Computed values

Within MS0, monoclinic Hf₂O₆Ti [No. 12] is found to have a formation energy from the elements of -3.53 eV atom⁻¹.